Simulation summary

1. initially bare NiSi(010) surface (Pnma, shortest axis b) at an adsorbed N coverage of 10.6 nm⁻², reaction NH3(g) → N(surface) + 3/2 H2(g), 1.13 nm² surface cell: RPBE//r2SCAN+rVV10 (remark: not checked against measurements; a rebuilt layer, which a real surface needn't reach; the starting surface has a lower form) coverage-averaged reaction energy, 0 → this coverage 0.52 eV
2. tantalum boride TaB$_{2}$ (P6/mmm), substitutional In impurity at the B site (In$_{\mathrm{B}}$): r2SCAN meta-GGA (remark: not checked against measurements; the ideal crystal is unstable in this method) solution energy of In relative to bulk In and bulk B 8.16 eV
3. amorphous InGaO_x (In/Ga = 1/5), O atom (bonded to 3 Ga at 1.89 to 1.94 Å), pristine, quenched model 5: r2SCAN meta-GGA (remark: such values missed their lab check; a learned potential made the glass) ¹⁷O quadrupole coupling C_Q (eQV_zz/h) 3.84 MHz, asymmetry parameter of the nuclear quadrupole interaction 0.44
4. bilayer of WSiGeN4 (N-Ge-N-W-N-Si-N from the bottom) on WSi2N4 with its upper layer shifted 7/12 of the cell's long diagonal from AbBcBbA AcCbCcA stacking, sites lettered from the bottom, anions in capitals, strained to a common lattice, AbBcBbA BaAcAaB is at 1/3: r2SCAN+rVV10 (remark: not checked against measurements) relative stacking energy, referenced to AbBcBbA BaAcAaB 40.89 meV per unit cell, interlayer distance between facing atomic planes 3.041 Å, potential step ΔV (upper minus lower vacuum) 538.7 mV
5. cleavage of the SiHF-Si backbond by NH$_{2}$O⁻ in water on an edge of the H-capped Si10 cage model of Si(100), 3 extra explicit H2O, [etchant] = 1 M, associative alternative to the lowest pathway found: PBE0-D3(BJ)/SMD//B3LYP-D4 (remark: this method missed its lab check; rough, as a constrained structure stands in for a saddle) maximum Gibbs energy rise from the reactants or any minimum to a later transition state at 25 °C 64.9 kJ/mol
6. ScF3(100) at its fivefold site, ligand transfer F* + Sn(acac)2 → acac* + SnF(acac), which hands acac to a top Sc atom (originally bonded to 5 F), 1.62 nm² cell: RPBE//r2SCAN+rVV10 (remark: r2SCAN+rVV10 missed its lab check on barriers; a higher saddle may lie on the way; a lower path may exist; the saddle covers only a later part of the step; the saddle covers only part of the step) barrier for the reverse step, starting from the adsorbed products 0.19 eV
7. RhH(PF$_{3}$)$_{4}$ on CO-precovered Rh(111) (5.7 CO/nm²), surface cell area 1.57 nm²: r2SCAN+rVV10//rev-vdW-DF2 (remark: the same calculation in rev-vdW-DF2 missed its lab check on clean surfaces; the slab's lower magnetic state isn't used; it binds differently on the clean surface) adsorption energy penalty vs. the clean surface (positive = weaker binding) -0.04 eV
8. gaseous S(NHMe)(NEtMe), name: (ethylmethylamido)(methylamido)sulfur: binary-encounter-Bethe (BEB) theory on G0W0 levels//ωB97X-D3(BJ) (remark: not checked against measurements) electron-impact ionization rate constant (Maxwellian EEDF, T$_{e}$ = 2 eV) 7.3e-16 m³/s, electron-impact ionization rate constant (Maxwellian EEDF, T$_{e}$ = 3 eV) 5.1e-15 m³/s, electron-impact ionization rate constant (Maxwellian EEDF, T$_{e}$ = 5 eV) 3e-14 m³/s, electron-impact ionization rate constant (Maxwellian EEDF, T$_{e}$ = 10 eV) 1.5e-13 m³/s
9. the reaction Si2H6* → 2 SiH3* on Si-terminated Mo3Si(110) precovered with 5.9 I per nm², 1.35 nm² cell: harmonic transition-state theory on RPBE//rev-vdW-DF2 (remark: an adsorbed state may be short-lived; the layer rearranges into a higher form than its reference, and a lower one may exist) log10 of the reverse rate constant in s⁻¹ at 300 °C, per site at unit coverages 3.6
10. cubic MgO (100) slab model (rock salt, Fm-3m, 7 cation layers, no substrate), 3×3 lateral cell (79 Å²), no adsorbates, 1 substitutional Ba at Mg sites, dopants in cation layer 1 from the surface: r2SCAN+rVV10 (remark: not checked against measurements) solution energy (taking up rock-salt BaO and giving off rock-salt MgO) -0.060 eV per Ba, ΔE$_{vac}$(doped) − ΔE$_{vac}$(undoped) with ΔE$_{vac}$ taken as dopant-side face minus far face -1.38 eV
11. pristine GaAs(110), O atom (bonded to H and C) of intact adsorbed HCOOH, at a coverage of 0.74/nm²: HSE06 ΔSCF on r2SCAN+rVV10 geometries (remark: its lab check passed, but had no case like this; less sure, as electrons probably drifted into a level that the hole pulls down) E$_{B}$(O 1s) (adsorbate-free surface E$_{vac}$ = 0, calibrated to one experimental line) 539.19 eV
12. Cu-Au compound Cu$_{3}$Au (Pm$\bar{3}$m), decohesion between adjacent (100) planes, L1₂ structure, cleaved between planes 1.87 Å apart, pure Cu termination on one face and mixed Cu–Au on the other: RPBE on rescaled r2SCAN geometries (remark: not checked against measurements) relaxed W$_{sep}$ (1×1 cell, total for the two surfaces) 2.16 J/m^2, unrelaxed cleavage energy (total for both faces) 2.20 J/m^2, critical stress σ$_{c}$ for rigid cleavage, estimated at the r²SCAN peak-stress opening 16.4 GPa